[DFT (r2SCAN)] C2/m β-Ga2O3 with 2.78% Cl-for-O substitution (1.6×10²¹ dopants per cm³), periodic array of neutral dopants, site beside 3 Ga (1 of them tetrahedral), at the undoped r2SCAN lattice, site symmetry m (remark: not checked against measurements): lattice strain along a if the cell were freed = 0.781 %, lattice strain along b if the cell were freed = 0.735 %, lattice strain normal to a and b if the cell were freed = 1.011 %, linear lattice strain per dopant density = 5.31 Å³, computed change in the band gap from the dopants' lattice strain alone = -0.203 eV
[DFT (r2SCAN)] heavily doped β-Ga2O3 (C2/m) in which H occupies 1.67% of the O positions (N_H = 9.5×10²⁰ cm⁻³), periodic array of neutral dopants, site beside 3 Ga (1 of them tetrahedral), at the undoped r2SCAN lattice, site symmetry m (remark: not checked against measurements; another form is close in energy, and other methods may prefer it): lattice strain along a if the cell were freed = 0.097 %, lattice strain along b if the cell were freed = 0.291 %, lattice strain normal to a and b if the cell were freed = 0.224 %, linear lattice strain per dopant density = 2.14 Å³, computed change in the band gap from the dopants' lattice strain alone = -0.048 eV
[DFT (r2SCAN)] β-Ga2O3 (C2/m) with Ge on 8.33% of the Ga sites (3.2×10²¹ cm⁻³), periodic array of neutral dopants, site beside 4 O, at the undoped r2SCAN lattice, site symmetry m (remark: not checked against measurements; another form is close in energy, and other methods may prefer it): lattice strain along a if the cell were freed = 0.700 %, lattice strain along b if the cell were freed = 0.169 %, lattice strain normal to a and b if the cell were freed = 0.659 %, linear lattice strain per dopant density = 1.60 Å³, computed change in the band gap from the dopants' lattice strain alone = -0.126 eV
[DFT (r2SCAN)] C2/m β-Ga2O3 with 4.17% In-for-Ga substitution (1.6×10²¹ dopants per cm³), periodic array of neutral dopants, site beside 6 O, at the undoped r2SCAN lattice, site symmetry m (remark: not checked against measurements): lattice strain along a if the cell were freed = 0.509 %, lattice strain along b if the cell were freed = 0.554 %, lattice strain normal to a and b if the cell were freed = 0.289 %, linear lattice strain per dopant density = 2.84 Å³, computed change in the band gap from the dopants' lattice strain alone = -0.106 eV
[DFT (r2SCAN)] β-Ga2O3 (C2/m) with Hf on 4.17% of the Ga sites (1.6×10²¹ cm⁻³), periodic array of neutral dopants, site beside 6 O, at the undoped r2SCAN lattice, site symmetry m (remark: not checked against measurements): lattice strain along a if the cell were freed = 0.859 %, lattice strain along b if the cell were freed = 0.698 %, lattice strain normal to a and b if the cell were freed = 0.614 %, linear lattice strain per dopant density = 4.56 Å³, computed change in the band gap from the dopants' lattice strain alone = -0.173 eV
[DFT (r2SCAN)] C2/m β-Ga2O3 with 4.17% Sn-for-Ga substitution (1.6×10²¹ dopants per cm³), periodic array of neutral dopants, site beside 6 O, at the undoped r2SCAN lattice, site symmetry m (remark: not checked against measurements): lattice strain along a if the cell were freed = 0.776 %, lattice strain along b if the cell were freed = 0.672 %, lattice strain normal to a and b if the cell were freed = 0.593 %, linear lattice strain per dopant density = 4.29 Å³, computed change in the band gap from the dopants' lattice strain alone = -0.163 eV
[DFT (r2SCAN)] β-Ga2O3 (C2/m) with Sb on 8.33% of the Ga sites (3.2×10²¹ cm⁻³), periodic array of neutral dopants, site beside 6 O, at the undoped r2SCAN lattice, site symmetry m (remark: not checked against measurements): lattice strain along a if the cell were freed = 0.859 %, lattice strain along b if the cell were freed = 2.054 %, lattice strain normal to a and b if the cell were freed = 1.119 %, linear lattice strain per dopant density = 4.24 Å³, computed change in the band gap from the dopants' lattice strain alone = -0.323 eV